{"formula": "TaN", "sg": "P-62m", "case": "In migration by the interstitial mechanism", "xc": "optB86b-vdW on r2SCAN geometries", "remark": "not checked against measurements", "Em along [001] [eV]": 2.68, "3D migration barrier [eV]": 3.18}
{"formula": "diffusion of the pair of substitutional S and a vacancy on Ni sites along the (111) twin boundary in MnP-type NiSi", "xc": "r²SCAN", "remark": "not checked against measurements; a lower path may exist", "activation energy for migration along [1-10] [eV]": 2.45, "Ea for in-plane migration perpendicular to [1-10] [eV]": 2.45, "lowest-direction migration energy relative to bulk [eV]": 0.30, "migration barrier in the easiest direction minus the bulk's, plus the segregation energy [eV]": -0.92}